compound, space group, case, method, remark, result
"borazine adsorbed on hydroxylated α-Al2O3(0001), with 15.3 bridging OH per nm²", -, "non-dissociative adsorption, θ = 0.73 nm⁻²", r2SCAN+rVV10, -, deformation energy of the surface 0.02 eV; deformation energy of the adsorbate 0.01 eV; interaction energy of the deformed adsorbate and surface -0.58 eV; nonlocal dispersion term of the adsorption energy -0.23 eV
amorphous indium zinc oxide with an atomic In:Zn ratio of 1:3, -, interstitial H (charge 0; with a neutral H atom or a hole on O), HSE06 on r2SCAN geometries, not checked against measurements; a learned potential made the glass; such forms are almost never the stable ones; some sites aren't minima in HSE06; most sites ionize in HSE06, "standard deviation of the whole ESR pattern from In, Ga and H hyperfine splittings (mean over 11 sites) 17.2 mT; standard deviation of the whole ESR pattern from In, Ga and H hyperfine splittings (lowest of 11 sites) 11.1 mT; standard deviation of the whole ESR pattern from In, Ga and H hyperfine splittings (highest of 11 sites) 23.1 mT; scatter (1σ) of the standard deviation of the whole ESR pattern from In, Ga and H hyperfine splittings (over 11 sites) 3.3 mT"
"AlN(0001) fully covered by NH2 and NH3 in a 3:1 ratio, one per top Al site", -, "tetrakis(tert-butoxo)hafnium adsorbed, 1.00 nm² supercell, gas pressure 10 Pa", transition-state theory on optB88-vdW//r2SCAN+rVV10, not checked against measurements; crowded by its periodic images; the polar slab has an unscreened field, "log10 of the equilibrium fractional coverage by the intact molecule, ignoring reactions (250 °C) -1.9"
"monoclinic (P21/c) Hf0.5Zr0.5O2 with Y on 6.25% of the cation sites, compensating vacancies on 1.56% of the O sites and uncompensated vacancies on 3.12% of the O sites", -, "stress-free, one quasi-random Hf15Zr15Y2O61 cell", r2SCAN+rVV10, not checked against measurements; a structure wasn't relaxed in its final electronic state; an electronic state is unsure, energy relative to the polar Pca21 phase -19.0 meV per formula unit
a-In2O3, -, "O atom (bonded to 4 In at 2.10 to 2.23 Å) (the higher in coupling of 2 such), quenched structure 2, no defects", r2SCAN, such values missed their lab check; a learned potential made the glass, quadrupole coupling C_Q of ¹⁷O 2.33 MHz; field-gradient asymmetry η 0.62
"MoCl5/α-MoO3(010) adsorption system, bare surface", -, "non-dissociative adsorption, θ = 0.77 nm⁻²", r2SCAN+rVV10, "the gap nearly closes, so it's sensitive to the cell and method", net Bader charge on the adsorbate 0.17 e; vacuum level shift on adsorption 0.08 eV; magnitude of the adsorbate's Hirshfeld spin moment 0.77 μB
OH-covered wurtzite CoO(0001) (5.7 bridging OH/nm²) as a model for the native oxide on Co, -, "MoF6 adsorbed, cell footprint 1.40 nm²", rev-vdW-DF2//r2SCAN+rVV10, not checked against measurements; includes a rearrangement of the surface; this method nearly closes the oxide's gap, molecular adsorption energy (negative if bound) -2.64 eV
SnS monolayer (SnS structure type), -, "with +4% strain applied along zigzag at constant armchair lattice parameter, initialized polar and then relaxed", r2SCAN+rVV10, not checked against measurements, shortest Sn-S distance (Sn with 5 neighbors) 2.56 Å; longest Sn-S distance (Sn with 5 neighbors) 3.36 Å
an isolated pair of neutral Sn atoms, -, "lowest electronic state found, relative to the separate atoms", scalar-relativistic Hartree-Fock, not checked against measurements, interaction energy (0.35 Å apart) 9300.4 eV; interaction energy (0.4 Å apart) 6477.2 eV; interaction energy (0.45 Å apart) 4716.1 eV; interaction energy (0.5 Å apart) 3517.0 eV; interaction energy (0.6 Å apart) 2006.0 eV; interaction energy (0.7 Å apart) 1168.1 eV
amorphous In-Ga-Zn oxide (In:Ga:Zn = 2:3:1), -, "O atom (bonded to 2 Ga and 1 Zn; 3.03 Å from the defect) at an O vacancy holding one H (charge +1; as H on metal; the missing O was bonded to 1 In and 2 Ga; nearest metals Ga at 2.0 Å, In at 2.0 Å, Ga at 2.4 Å, Ga at 3.5 Å and Zn at 3.5 Å)", LAK on r2SCAN geometries, such values missed their lab check; a learned potential made the glass, quadrupole coupling C_Q of ¹⁷O 4.97 MHz
N2H4(ads) → NH2NH(ads) + H(ads) on MeCp-covered Ir(111) (1.9 MeCp/nm²), -, 1.61 nm² of surface per periodic cell, optB88-vdW//rev-vdW-DF2, the same calculation in rev-vdW-DF2 missed its lab check on clean surfaces' barriers; the clean surface's cell may differ in width, "energy of the transition state less that on the clean surface, both relative to the gas 0.47 eV"
Zn-Zr co-doped wurtzite AlN with 25% Zn and 25% Zr on the cation sites, -, "unstressed, disorder represented by a single Al24Zn12Zr12N48 quasirandom cell", LDA, the same calculation in r2SCAN+rVV10 missed its lab check, electromechanical coupling kt² 19.7 %
gaseous TiCpMe2, -, name: (cyclopentadienyl)dimethyltitanium, binary-encounter-Bethe (BEB) theory on Hartree-Fock orbitals with an ωB97M-V threshold, not checked against measurements; Hartree-Fock's electronic state may differ from DFT's, "electron-impact ionization rate coefficient (Maxwellian electrons, kT = 2 eV) 1.4e-15 m³/s; electron-impact ionization rate coefficient (Maxwellian electrons, kT = 3 eV) 7.5e-15 m³/s; electron-impact ionization rate coefficient (Maxwellian electrons, kT = 5 eV) 3.7e-14 m³/s; electron-impact ionization rate coefficient (Maxwellian electrons, kT = 10 eV) 1.6e-13 m³/s"
Ga vacancy with added H near the interface of amorphous SiO2 on amorphous InGaZnO4 (model 2), -, "2.4 Å deep in a-InGaZnO4, measured from interface 1", r2SCAN, one site in one model; the defect moves or rebonds away from this site; includes a wider rearrangement of the stack; not checked against measurements, binding energy (positive if bound) relative to a free H atom (charge 0 before and after) 4.53 eV; binding energy (positive if bound) relative to a free H atom (Fermi level at the CBM of amorphous InGaZnO4) 3.90 eV
an O vacancy near the interface of amorphous Al2O3 on amorphous In3GaZn2O8, -, "0.4 Å into the amorphous Al2O3 from interface 1, total charge 0, reaction: the O vacancy + H2 → 2 H on its cations", r2SCAN+rVV10, one path at one site in one model; may include a change elsewhere in the stack; not checked against measurements, energy of the final state relative to the neutral site alone and H2 in the gas -0.81 eV
gas-phase dissociative electron attachment e⁻ + InMe(OH) → In(OH)⁻ + CH3, -, -, ωB97M-V//ωB97X-D3(BJ), not checked against measurements, thermochemical threshold energy at 0 K 0.63 eV
"B2H6 adsorbed on a free monolayer of MoS2, with one top S in 16 missing", -, "coverage 0.72 per nm², intact", r2SCAN+rVV10, -, net Bader charge on the adsorbate -0.02 e; vacuum level shift on adsorption -0.03 eV
initially clean monoclinic HfO2(-111) with 5.3 HF per nm² adsorbed, -, "removal of one surface atom as H2O(g), simulation cell with a 1.31 nm² cross-section parallel to the surface", RPBE//r2SCAN+rVV10, "not checked against measurements; a rebuilt layer, which a real surface needn't reach; an upper bound", "removal energy (at the easiest site found, with any ligands taken from the surface) 0.70 eV"
quartz (SiO2), "P3_221, #154", "Zr_Si, charge 0, atom: Si with 4 O at 1.60 to 1.62 Å, 3.3 Å from the defect", r2SCAN, -, Bader charge of Si (ground state) 3.22 e; change in the Bader charge of Si (from the perfect crystal) -0.01 e
zinc-blende GaP, F-43m, "vacancy of P, in its lowest form at each charge", HSE06, not checked against measurements, "lowest principal value of the elastic dipole (positive if it expands the crystal) (charge -1, Fermi level at the valence band top) -16.5 eV; middle principal value of the elastic dipole (positive if it expands the crystal) (charge -1, Fermi level at the valence band top) -16.5 eV; highest principal value of the elastic dipole (positive if it expands the crystal) (charge -1, Fermi level at the valence band top) -0.8 eV"
zinc-blende AlP, "F-43m, #216", "F_P, neutral, off-site F, vacancy–interstitial-like, defect concentration 1×10²⁰ cm⁻³", PBEsol (partly with r2SCAN force constants) + T-matrix and Boltzmann transport, the same calculation in r2SCAN missed its lab check, lattice thermal conductivity at 200 K 49.2 W/(m K); lattice thermal conductivity at 400 K 27.7 W/(m K); lattice thermal conductivity at 600 K 19.9 W/(m K)
amorphous InGaZnO4 generated with a cooling rate of 270 K/ps, -, "In atom (bonded to 5 O; 3.47 Å from the defect) at an O vacancy holding one H (charge +1; as H on metal; the missing O was bonded to 2 In and 2 Zn; nearest metals Zn at 2.0 Å, Zn at 2.0 Å, In at 2.1 Å, Zn at 3.2 Å and Ga at 3.3 Å)", r2SCAN, "such values missed their lab check, which had only other elements; a learned potential made the glass; includes a lasting rearrangement of the glass", quadrupole coupling C_Q of ¹¹⁵In -262 MHz; field-gradient asymmetry η 0.27
clean TiSi2(001) with the C54 structure, -, "reaction [C4H10O3P]* + Ru(tmm)(CO)3 → [C4H10O3P]Ru(tmm)(CO)2* + CO (Ru(tmm)(CO)3 = tricarbonyl(trimethylenemethane)ruthenium) at a full inhibitor layer of butylphosphonic acid (bound by BuPO3H2 → PC4H10O3* + H*; 3.8 per nm²), less one molecule per cell,, cell footprint 1.57 nm²", r2SCAN+rVV10, an unconfirmed saddle; the slab has a lower form, Bader charge of the reacting O atom at the transition state -1.48 e; Bader charge of the reacting Ru atom at the transition state 0.89 e; Bader charge of the reacting C atom at the transition state 1.16 e
rutile TiO2 with 1 Mg for Ti and 1 O vacancy in 8 formula units, -, "lowest arrangement found, (101) film clamped to the lattice of MoO2, space group P1, the ideal rutile cell's axes, single domain at 0 K and fixed strain", PBEsol, "the same calculation in r2SCAN+rVV10 missed its lab check; for one orientation of the dopants; the cell is polar, so this may be a frozen ferroelectric's response; undoped rutile TiO2 comes out much too soft", lowest principal static permittivity 62.1; middle principal static permittivity 78.8; highest principal static permittivity 206
freestanding GaN thin film with (0001) orientation and 6 cation layers derived from the wurtzite structure (P63mc), -, "(2×2) cell, OH⁻(ads) on the (+) face, H⁺(ads) on the (−) face, 3 of each per 35 Å²", r2SCAN+rVV10, not checked against measurements, "surface energy (mean of both faces, relative to the crystal and free H2O at 0 K) 0.33 J/m²; energy relative to the bulk wurtzite (P63mc) phase and free H2O at 0 K 60.1 meV per cation; energy change from the bare film (per pair of charges put on the faces, taking up H2O, negative if favorable) -4.645 eV"
loss of H⁺ and 2 H2O from [VOF(OH)(H2O)3]⁺ in water to give [VOF(OH)2], -, -, PBE0-D3(BJ)/SMD//B3LYP-D4 with no outer waters and a literature proton hydration energy, the same calculation in ωB97M-V/SMD missed its lab check; the method's mean absolute error on like measurements is 4.1 log units, pKa at 25 °C -9.8
the gas-phase abstraction NbF5 + SiH3 → NbF4 + SiH3F, -, -, r2SCAN-D4//ωB97X-D3(BJ), the same calculation in ωB97M-V missed its lab check on activation energies, "activation enthalpy at 298 K (from separated reactants, doublet path) -4.5 kJ/mol"
SiHN(CH3)2* dissociation into N(CH3)2* and SiH* on Mo(110), -, -, harmonic transition-state theory on r2SCAN+rVV10//rev-vdW-DF2, the same calculation in rev-vdW-DF2 missed its lab check on barriers, "log10 of the forward rate constant in s⁻¹ (200 °C) 7.0; log10 of the forward rate constant in s⁻¹ (300 °C) 7.9; log10 of the forward rate constant in s⁻¹ (400 °C) 8.5; log10 of the backward rate constant in s⁻¹ (300 °C, per site at unit coverages) 5.1"
F_O in the W(110)/a-Al2O3/W(110) stack, -, "1.9 Å from the terminating plane of the electrode at interface 1, local bonding 1 Al + 3 W, density per area 8.8×10¹³ cm⁻²", HSE06, one site in one model; only its sign was checked against measurements, shift of the electron barrier (positive if the effective work function rises) -0.13 eV
"polar orthorhombic (Pca21) Hf0.5Zr0.5O2 with Y on 6.25% of the cation sites, Ti on 3.12% of the cation sites and compensating vacancies on 1.56% of the O sites", -, "stress-free, one quasi-random Zr15Hf14Y2TiO63 cell, single domain, axis 1 the long one and 3 along the polarization as counted from fluorite", PBEsol, not checked against measurements, elastic constant C11 355 GPa; elastic constant C22 372 GPa; elastic constant C33 373 GPa; elastic constant C23 128 GPa; elastic constant C13 116 GPa; elastic constant C12 144 GPa
O vacancy in a stack of amorphous Ta2O5 sandwiched between TiN(001) electrodes, -, "2.1 Å from the terminating plane of the electrode at interface 1, local bonding 2 Ta + 1 Ti, density per area 8.6×10¹³ cm⁻²", r2SCAN, one site in one model; the oxide holds a little charge at the Fermi level; only its sign was checked against measurements, shift of the electron barrier (positive if the effective work function rises) -0.16 eV
the gas-phase dissociative electron attachment e⁻ + BMe2Et → BMeEt⁻ + CH3, -, -, B2GP-PLYP-D3(BJ)//ωB97X-D3(BJ), not checked against measurements, thermochemical threshold energy at 0 K 4.23 eV